Simulation summary

- interstitial H near the interface of Al2O3 on cation-terminated In0.5Ga0.5As(001), 4.4 Å into the amorphous Al2O3 from interface 1, the upper cation-terminated (001) face of In0.5Ga0.5As against Al2O3, bonded to 1 O at charge +1, bonded to 1 Al at charge -1: HISS (remark: one site in one model; one charge is only metastable; the same calculation in HSE06 missed its lab check) E_t − E_v (0/-1), In0.5Ga0.5As -0.56 eV